Simulation summary

ThHf2O6 (No. 12) by r2SCAN meta-GGA => cell volume per atom 14.5 Å³ per atom
Cs3Lu2Sc7Te12 (C2/m) by r2SCAN+rVV10 => shear modulus of elasticity 25 GPa, elastic modulus 64 GPa
BaSrZnTeO6 (No. 134) by r2SCAN+rVV10 => calculated density 6.62 g/cm3, energy above the lowest-energy combination of other phases 9 meV/atom, crystal binding energy relative to isolated atoms 4.84 eV/atom
AgAl5S8 (No. 166) by r2SCAN+rVV10 => shear modulus of elasticity 40 GPa, elastic modulus 106 GPa